Within r2SCAN meta-GGA, La6Mg2FeCo in R3m is found to have a reflectance (450 nm) of 47 %, a reflectance (550 nm) of 56 %, a reflectance (633 nm) of 52 % and a reflectance (650 nm) of 52 %.
Within r2SCAN meta-GGA, LaTh5N6 in C2/m is found to have an energy of formation of -1.72 eV/atom.
Within r2SCAN meta-GGA, Ca4Th3UN8 in R-3m is found to have a mean Bader charge (Ca) of 1.45 e, a mean Bader charge (Th) of 2.28 e, a mean Bader charge (U) of 2.25 e and a mean Bader charge (N) of -1.86 e.
Within r2SCAN+rVV10 shifted to the HSE06 gap, gadolinium iodide in R-3 is found to have an onset of direct absorption at 1 per μm of 4.07 eV, a calculated onset above band gap of 0.41 eV, an onset of direct absorption at 10 per μm of 4.24 eV, a direct absorption at 589 nm of 0.00 per μm and an efficiency of an ideal solar cell 0.5 μm thick by direct absorption of 0.0 %.
Ba2ZnBi2 in Ibam was studied in r2SCAN+rVV10 shifted to the HSE06 gap, where its refractive index at long wavelengths equals 3.49, its electronic permittivity equals 12.2, its refractive index at 589 nm equals 4.04, its birefringence at long wavelengths equals 0.274, its birefringence at 589 nm equals 0.599 and its onset of direct absorption at 1 per μm equals 0.94 eV.
Gd2RhGa4Ge2 in I4/mmm was studied in r2SCAN meta-GGA, where its resistivity times mean free path along worst axis equals 53.6 ×10⁻¹⁶ Ω m².
Within r2SCAN meta-GGA, Ca2Ga3Al in Cm is found to have an elastic constant (C11) of 109 GPa, an elastic constant (C12) of 31.2 GPa, an elastic constant (C13) of 24.2 GPa, an elastic constant (C22) of 107 GPa, an elastic constant (C23) of 38.0 GPa and an elastic constant (C33) of 103 GPa.
Within r2SCAN meta-GGA, YCo in Pnma is found to have a mean Bader charge (Y) of 1.48 e and a mean Bader charge (Co) of -1.48 e.
Within r2SCAN+SOC, CeCo4B4 in P4_2/nmc is found to have an orbital moments (spins along c, Co) of 0.025 μB and an orbital moments (spins along a, Co) of 0.028 μB.
Within r2SCAN meta-GGA, Zr3Ru5Si2 in P4/mbm is found to have a volume of 15.8 Å³/atom.
PaNS in P4/nmm was studied in r2SCAN meta-GGA, where its bulk over shear modulus equals 1.98, its longitudinal sound speed equals 5.30 km/s, its transverse sound speed equals 2.91 km/s, its mean sound speed equals 3.24 km/s, its Debye temperature equals 380 K and its minimum lattice thermal conductivity equals 0.96 W/(m K).
Within r2SCAN+rVV10, ZnCl2·3H2O in P-1 is found to have an energy above hull of 0.0 meV/atom, a cohesive energy of 3.40 eV/atom and a density of 2.24 g/cm³.
Co8In in I4/mmm was studied in r2SCAN meta-GGA, where its site moments (In) equals -0.05 μB.
Sr2AuAl in P2_1/m was studied in r2SCAN meta-GGA, where its elastic constant (C46) equals 0.9 GPa.
Within r2SCAN+rVV10, C16H20Cl2FeMnN6O2 in P-1 is found to have an elastic constant (C11) of 24.6 GPa, an elastic constant (C12) of 5.4 GPa, an elastic constant (C13) of 9.6 GPa, an elastic constant (C22) of 32.9 GPa, an elastic constant (C23) of 13.1 GPa and an elastic constant (C33) of 30.3 GPa.
Within r2SCAN meta-GGA, YNiSn2 in Immm is found to have an absorption of a small sphere in water (400 to 700 nm) of 14 μm²/μm³ and an absorption of a small sphere in water (700 to 1350 nm) of 5.6 μm²/μm³.
ThPt2Si2 in P4/nmm was studied in r2SCAN meta-GGA, where its states at the Fermi level equals 0.29 per eV per atom.
RbAlThS4 in P2_1/m was studied in r2SCAN+rVV10, where its energy of formation equals -1.83 eV/atom.
Within r2SCAN meta-GGA, Pd3CrS4 in P-43m is found to have an absorption of a small sphere in water (400 to 700 nm) of 19 μm²/μm³ and an absorption of a small sphere in water (700 to 1350 nm) of 7.6 μm²/μm³.
Li2NiO3 in C2/m was studied in r2SCAN+U, where its hole mass (at 3° from [101]) equals 1.6 m_e, its hole mass (along b) equals 2.6 m_e and its hole mass (at 4° from [10−1]) equals 6.4 m_e.
Na2BaCeCl8 in P2/m was studied in r2SCAN+rVV10, where its distance to the next valence band equals 0.33 eV.
Within r2SCAN+rVV10, Ba2CaSnSe4 in P2/m is found to have a shear modulus of 25.6 GPa, a Young's modulus of 64.9 GPa, a Poisson ratio of 0.27, a density of 4.99 g/cm³, a hydrostatic bulk modulus of 46.6 GPa and a universal anisotropy index of 1.3.
Within r2SCAN meta-GGA, FePt6Zn in P4/mmm is found to have a net moment of 0.60 μB/atom.
Within r2SCAN+rVV10, BaLaAgTeSe2 in Cmcm is found to have an electron mass (along a) of 0.45 m_e, an electron mass (along c) of 1.1 m_e and an electron mass (along b) of 1.9 m_e.
Within r2SCAN meta-GGA, Ca6Ir7Al16 in Fm-3m is found to have a bulk modulus of 124 GPa.
Within r2SCAN meta-GGA, Ti3Pd in Pm-3n is found to have an energy of formation of -0.34 eV/atom.
Cs2Rb2OCl2 in I4/mmm was studied in r2SCAN+rVV10, where its field gradient Vzz (Cl) equals -1.33 ×10²¹ V/m², its field gradient's asymmetry (Cl) equals 0.00, its quadrupole coupling size (Cl) equals 2.63 MHz and its highest NQR line (Cl) equals 1.31 MHz.
Within r2SCAN meta-GGA, Sc6P5S in C2/m is found to have a field gradient Vzz (S) of 0.05 ×10²¹ V/m², a field gradient's asymmetry (S) of 0.04, a quadrupole coupling size (S) of 0.088 MHz and a highest NQR line (S) of 0.044 MHz.
Within r2SCAN meta-GGA, KYAs2O7 in C2 is found to have a mean electron mass of 0.55 m_e.
Within r2SCAN meta-GGA, ScZr2 in Cmcm is found to have a plasma frequency of 2.99 eV, a rms Fermi velocity of 2.82 ×10⁵ m/s, a resistivity times mean free path of 17.3 ×10⁻¹⁶ Ω m², a lowest plasma frequency of 2.47 eV, a highest plasma frequency of 3.51 eV and a resistivity times mean free path along best axis of 13.2 ×10⁻¹⁶ Ω m².
MnFe3Pt12 in P4/mmm was studied in r2SCAN meta-GGA, where its states at Fermi level with spin-orbit coupling equals 0.79 per eV per atom and its cohesive energy with spin-orbit coupling equals 5.26 eV/atom.
Y10RuZn3 in P63/mmc was studied in r2SCAN meta-GGA, where its field gradient Vzz (Ru) equals 9.92 ×10²¹ V/m², its field gradient's asymmetry (Ru) equals 0.00, its quadrupole coupling size (Ru) equals 110 MHz, its highest NQR line (Ru) equals 33.1 MHz, its field gradient Vzz (Zn) equals 3.15 ×10²¹ V/m² and its field gradient's asymmetry (Zn) equals 0.65.